HSE06 predicts that O-site N in inverse spinel Zn2SnO4 [Imma, no. 74] (8i site at (0.23, 0.25, 0.0)) has an acceptor ionization energy (0/−1) of 1.36 eV and an E_c − ε(0/−1) of 1.46 eV.